First-principles data

When Zr-doped SrTiO₃ perovskite (4 Zr replacing Ti per 8 f.u.) (a single unstressed quasirandom cell of Cc symmetry, pseudocubic lattice parameters a ≤ b ≤ c) is calculated with PBEsol on r2SCAN+rVV10 geometries (remark: not checked against measurements), the average Born effective charge of Zr along the a axis is 6.25 e, the mean Zr BEC along b is 6.21 e, the mean Born effective charge Z*_cc of Zr is 6.21 e, the average Born effective charge of O along the a axis is -2.92 e, the mean O BEC along b is -2.90 e and the mean Born effective charge Z*_cc of O is -2.90 e.
When a TiO₂/ZrO₂ superlattice (anatase structure, (100) orientation) (1 and 1 cation planes in turn, stress-free, space group P21/m, the ideal anatase cell's axes) is calculated with PBEsol on r2SCAN+rVV10 geometries (remark: not checked against measurements), the average Born effective charge of Zr along the a axis is 5.32 e, the mean Zr BEC along b is 5.31 e, the mean Born effective charge Z*_cc of Zr is 5.48 e, the average Born effective charge of Ti along the a axis is 5.69 e, the mean Ti BEC along b is 6.20 e and the mean Born effective charge Z*_cc of Ti is 5.02 e.